DFT results

1. SrB2SiS6 in P1, triclinic, using the BaB2SiS6 cell parameters: DSH calculated band gap 4.48 eV
2. SnPb2S2Te in P-3m1, trigonal, +2.4% uniaxial deformation along [0001], cell otherwise fixed: PET-OMAD-S (machine-learned potential) E(ε) − E(0) 3.289 meV atom⁻¹, uniaxial tensile stress (negative in compression) 1.594 GPa
3. zirconium tantalum carbide (ZrTa2C) in C2/m, monoclinic: TM atomic volume 16.1 Å³ per atom
4. CaIrGa3 intermetallic in I4mm, tetragonal: SG4 calculated band gap 0.00 eV
5. rubidium sodium copper sulfide (RbNa2CuS2) in I4/mmm, tetragonal: MACE-MPA-0 (machine-learned potential) lowest optical phonon frequency at Γ (imaginary shown as negative) 19.31 cm^-1
6. Tl3ClBr2 in P-3m1, trigonal: r2SCAN (remark: doubtful) mh* (harmonic average over directions) 0.443 m_e
7. CaLa2Al2 in Cmmm: HSE06 DOS within ~0.2 eV of EF 1.025 states/eV per atom
8. Cd4Hg2SeTe5 in P3m1, trigonal: PET-MAD-S 1.6 (machine-learned potential) (remark: without LO-TO splitting) highest phonon wavenumber at q = 0 (without LO–TO splitting) 165 cm^-1